First-principles data

| crystal | space group | system | theory | remark | result |
|---|---|---|---|---|---|
| alpha-quartz SiO2 | P3221 | substitutional Zr on the Si site complexed with interstitial F (Zr_Si–F_i), charge 0, spin 1/2, about C1 symmetry, nucleus: O with 2 Si at 1.61 Å, 2.42 Å from the atom with the most spin | PBEsol on HSE06 geometries | - | isotropic ¹⁷O hyperfine coupling a -4.37 MHz; axial ¹⁷O hyperfine coupling b (A∥ = a + 2b) -12.7 MHz; quadrupole coupling eQVzz/h of ¹⁷O -3.91 MHz; net spin on the atom (in its Voronoi cell) 0.074 electrons |
| hydroxylated m-HfO2(-111) with 2.3 terminal OH, 2.3 bridging OH and 2.3 H2O per nm² | - | surface O atom (bonded to H and Hf, and to Sn of the adsorbate; 0.1 Å below the adsorbate-free surface's top heavy atom; one of 2 alike) beside the adsorbed product of the step O-H* + Sn(NMe2)4 → O-Sn(NMe2)3* + HNMe2, coverage 0.76 × 10¹⁴ cm⁻² | r2SCAN+rVV10 | the product may have lower forms | bond length O-H 0.96 Å; bond length O-Hf 2.14 Å; bond length O-Sn (to the adsorbate) 2.12 Å |